## trigonal ZrSSe (P3m1, #156), freestanding sheet, 4 layers
rSCAN results
theoretical band gap: 0.68 eV
expt.: ZrSSe (P-3m1): band gap = 1.46 eV (single crystal, n-type, approximate)

## rhombohedral BiAlO3 (R3c), (11-20) surface, 10.8 Å film
HSE06@PBE results
theoretical band gap: 3.60 eV

## monoclinic MgZnCdO$_{3}$ (Cm, #8)
GGA-PBEsol results
theoretical band gap: 0.58 eV

## w-boron nitride, (10$\bar{1}$0) surface, 19.9 Å film
HSE06@PBE results
theoretical band gap: 5.27 eV
expt.: bulk BN (hexagonal, P63/mmc): band gap = 5.9 eV (direct)